First-principles data

| Compound | Symmetry | System | Theory | Remark | Result |
|---|---|---|---|---|---|
| LaPt2Au4 | I4/mmm | - | r²SCAN | - | calculated E_g 0.00 eV |
| La3Ag2Al | P4/mmm | - | r²SCAN | - | imaginary part of the dielectric constant due to interband transitions at 3 eV 9.7; imaginary part of the dielectric constant due to interband transitions at 5 eV 5.1 |
| Sc4PTe2Se | P2/m | - | r²SCAN | - | average volume per atom 22.4 A^3/atom |
| rhombohedral Fe6Ge4Zr | R-3m | - | r²SCAN | - | incompressibility 148 GPa |
| La2HfIn9 | P4/mmm | - | r²SCAN | metallic, and in good metals electrons carry most of the heat | Pugh's ratio B/G 2.10; longitudinal wave speed c_L 3.52 km/s; transverse speed of sound 1.90 km/s; Debye sound velocity v_D 2.12 km/s; Debye characteristic temperature 215 K; lower limit of lattice thermal conductivity 0.47 W/m-K |
| monoclinic Ag2Ca3Ge4 | C2/m | - | r²SCAN | - | L* 71; CIELAB a* 3; CIE 1976 b* coordinate -2; CIE 1976 a,b chroma 4 |
| monoclinic In2O7P2 | P21/c | - | r²SCAN | - | b-axis hole mass m_h,b 4.3 m0; hole mass along an axis tilted 3° from [10−1] 5.4 m0; hole mass along an axis tilted 4° from [101] 8.9 m0 |
| hexagonal Pt2Y3Zn3 | P-62m | - | r²SCAN | - | imaginary part of the dielectric constant due to interband transitions at 0.5 eV 104; imaginary part of the dielectric constant due to interband transitions at 0.75 eV 76; imaginary part of the dielectric constant due to interband transitions at 1 eV 40; imaginary part of the dielectric constant due to interband transitions at 1.25 eV 26; imaginary part of the dielectric constant due to interband transitions at 1.5 eV 20; imaginary part of the dielectric constant due to interband transitions at 2 eV 14 |
| orthorhombic Mn3Pt4Zn | Pmmm | - | r²SCAN | - | ΔE_f -0.72 eV/atom |
| rhombohedral AsCsPb | R3m | - | r²SCAN | - | r²SCAN energy gap without spin-orbit interaction 0.66 eV |
| orthorhombic Cu2F9MgTl3 | Pmm2 | - | r2SCAN+U | - | energy above the ground-state hull 33 meV per atom; calculated density 7.52 g/cm3; ΔE_f with SOC -2.246 eV/atom |
| CaNb2O3(PO4)2 | C2/c | - | r²SCAN | - | rate of change of the band gap with pressure 46.2 meV/GPa; calculated volume deformation potential of the band gap a_V -4.11 eV; calculated derivative of the smallest direct gap with respect to ln V -4.05 eV; incompressibility K 88.9 GPa |
| monoclinic CrRb2Se6U2 | C2/m | - | r2SCAN+rVV10 | - | magnitude of the Cr quadrupole coupling constant 2.73 MHz; Cr NQR frequency ν_NQR (highest line) 1.36 MHz |
| Li2LaNpF8 | I-4 | - | r2SCAN+U | - | average volume per atom 13.6 A^3/atom |
| Cd2CP2O6Cl2·5H2O | P-1 | - | r2SCAN+rVV10 | - | cadmium 4d occupation number per atom 10; VBM-referenced center of mass of the occupied Cd 4d partial DOS -5.76 eV; hydrogen 1s occupation number per atom 0.4; VBM-referenced center of mass of the occupied H 1s partial DOS -6.81 eV; carbon 2p occupation number per atom 2.8; VBM-referenced center of mass of the occupied C 2p partial DOS -4.88 eV |
| tetragonal Cl4K2Ni | I4/mmm | - | r2SCAN+U+rVV10 | - | Pugh's ratio B/G 2.21; longitudinal wave speed c_L 4.28 km/s; transverse speed of sound 2.27 km/s; Debye sound velocity v_D 2.54 km/s; Debye characteristic temperature 258 K; lower limit of lattice thermal conductivity 0.57 W/m-K |
| orthorhombic Pt6Sc5Zr | Immm | - | r²SCAN | - | position of the reflectivity dip 450 nm; reflectance at the dip 14 % |
| cubic BaCaHfO6Sn | F-43m | - | r²SCAN | - | rate of change of the band gap with pressure 61.2 meV/GPa; calculated volume deformation potential of the band gap a_V -10.5 eV; calculated derivative of the smallest direct gap with respect to ln V -10.5 eV; incompressibility K 171 GPa |
| Pb5Te4S | R-3m | - | r2SCAN+rVV10 | - | distance between the nearest lead and sulfur atoms 3.03 Å; distance between the nearest lead and tellurium atoms 3.23 Å |
| triclinic At3Cl8Sb | P-1 | Sb-121 Mossbauer data | r2SCAN+rVV10 | - | isomeric shift of Sb referred to InSb 3.99 mm/s; Sb quadrupole coupling constant -5.05 mm/s; EFG V_zz (Sb) 11.5 ×10²¹ V/m²; electric field gradient asymmetry η at the antimony nucleus 0.38 |
| orthorhombic Ga6Mn6Y | Imm2 | - | r²SCAN | - | net magnetization 0.00 μ_B/atom |
| rhombohedral Br2SeY2 | R-3m | - | r2SCAN+rVV10 | - | reflectivity at 450 nm 56 %; reflectivity at 550 nm 32 %; reflectivity at 633 nm 39 %; reflectivity at 650 nm 41 % |
| CaHfGeO5 | C2/c | - | HSE | - | calculated direct gap E_g^dir 5.62 eV; calculated band gap in the presence of spin-orbit coupling 5.61 eV; calculated min. direct gap (incl. SOC) 5.61 eV |
| V5W3 | Cmmm | - | r²SCAN | - | C44 39.6 GPa; C55 60.2 GPa; C66 92.1 GPa |